Computed values

We ran HISS on two hydrogen atoms substituting for one oxygen atom in a low-density amorphous InGaZnO₄ model (4.75 g/cm³) (averaged over sites) (remark: a learned potential made the glass; not checked against measurements) and found that its smallest activation energy for an elementary H jump between metal cations, charge state 0 is 0.72 eV. We ran r2SCAN on r2SCAN+rVV10 geometries on the adsorbed product of the step O-BCl2* + H2O → O-BCl(OH)* + HCl (earlier: BCl3 binds at O-H and loses Cl as HCl) on (101) surface of α-cristobalite SiO₂ with a single-silanol density of 4.9 nm⁻² (coverage 0.61 × 10¹⁴ cm⁻²) (remark: the product may have lower forms) and found that its E_vac(with adsorbate) − E_vac(without adsorbate) is 0.10 eV.